Computed values

optB88-vdW+U predicts that FeZrBr6 (C2/m) has a maximum atom-resolved spin moment of 3.661 μ_B.
r2SCAN+rVV10 gives the (010) facet of Mg2Cd3Se2Te3 (Imm2) (slab thickness = 6.7 Å) (remark: doubtful: it includes the strain energy of another functional's geometry) a surface energy per unit area of 0.5 J m-2.
r2SCAN gives a tin atom occupying a gallium lattice site (site 2 of 2) in Ga3BP4 (P-4m2) (on 1 of 12 sublattice sites) (remark: doubtful: the moment doesn't fit the electron count, so bands are partly filled on this k-mesh) a calculated widest band gap in the vicinity of the Fermi level of 0.879 eV and a calculated gap between the highest occupied and lowest unoccupied levels of 0.000 eV.
r2SCAN+SOC predicts that the (110) surface of Ti2W (I4/mmm) (13.5 Å film) has a workfunction of 4.6 eV.
SG4 predicts that the (010) facet of TiAs2-type HfSb2 (slab thickness = 3.7 Å) has a DOS near E_F (about ±0.2 eV) of 0.896 states/eV per atom.
PBEsol gives the (11-20) facet of Sc2SnN (R-3m) (slab thickness = 4.9 Å) a DOS near E_F (about ±0.2 eV) of 1.001 states/eV per atom.
PBEsol predicts that a neutral vacant oxygen site (next to 2 Ge and 1 Si) in HfGe2SiO8 (C2/m) (24-atom cell, chemical potentials of the pure elements) has a defect formation energy of 4.1 eV.
r2SCAN predicts that the (10-10) facet of Zr3RhGa5 (P-62m) (slab thickness = 11.4 Å) has a DOS near E_F (about ±0.2 eV) of 0.272 states/eV per atom.
r2SCAN gives the (10-10) facet of Ti6InSb2 (P-62m) (slab thickness = 18.8 Å) a surface energy per unit area of 1.7 J m-2.
HSE06 gives TiNi5Cu2 (I4/mmm) a DOS near E_F (about ±0.2 eV) of 0.230 states/eV per atom.
r2SCAN predicts that a lanthanum atom occupying a strontium lattice site in Ba5Sr4Ca4 (P-1) (on 1 of 8 sublattice sites) has a lattice parameter a of 4.839 Å, a lattice constant b of 12.59 Å, a c of 12.07 Å, an average distance from the dopant site to its 14 nearest neighbors of 4.341 Å and a ΔV_atom/V_atom of -1.933 %.
MACE-MPA-0 (machine-learned potential) predicts that the (110) facet of CaIrO3-type NaCoF3 (slab thickness = 8.5 Å) has a surface energy per unit area of 0.6 J m-2.
HSE06 gives a neutral F interstitial in InCdGaF6 (P312) (27-atom cell) (remark: doubtful) a calculated widest band gap in the vicinity of the Fermi level of 2.313 eV.
PBEsol predicts that a neutral Cr vacancy in NbWCr2 (P4/mmm) (32-atom cell, from the pure elements) has a defect formation energy of 2.6 eV.
SevenNet-0 (machine-learned potential) predicts that Hf3Zr2C2N3 (I4mm) has a formation energy of -1.5 eV/atom.
MS-PBEl gives the (10-11) facet of Ba4Zn2In (R-3m) (slab thickness = 9.8 Å) (remark: doubtful: it includes the strain energy of another functional's geometry) a surface energy per unit area of 0.2 J m-2.